{"formula": "In3Mn3V2O14", "sg": "P31m, #157", "xc": "PBE+U", "max. atomic spin moment ms [μ_B]": 4.100}
{"formula": "ZnSn3", "sg": "P63/mmc", "xc": "GGA-PBEsol", "formation energy from the elements [eV per atom]": 0.09}